Calculated properties

PBEsol predicts that ordered Ge0.25Si0.75O2 (Cmmm) (-0.8% biaxial strain parallel to (001)) has a hole eff. mass (directional harmonic avg.) of 1.259 m0, an energy relative to the unstrained structure of 1.655 meV/atom and an average in-plane stress (tensile positive) of -3.999 GPa.